DFT results

Task: estimate the HSE06+rVV10 on r2SCAN+rVV10 geometries result for one Ga atom on free-standing pristine monolayer 1T-ZrS2 (remark: the same calculation in r2SCAN+rVV10 missed its lab check).
Answer: binding energy at the global-minimum site with respect to the free atom, positive if bound 2.43 eV